hydroxylated monoclinic ZrO2(-111), with 4.5 bridging OH per nm², surface Zr atom (bonded to 7 O and H; 1.2 Å below the adsorbate-free surface's top heavy atom) beside intact adsorbed SiH2(NEt2)2, coverage 0.75 per nm² by HSE06 ΔSCF on r²SCAN+rVV10 geometries (remark: its lab check passed, but had no case like this; its calibration, in a metal, may not carry over; a bond of the surface opens; less sure for a transition metal in a compound) => Zr 3d5/2 binding energy (referenced to the vacuum level of the adsorbate-free surface, calibrated to one measured line) 186.37 eV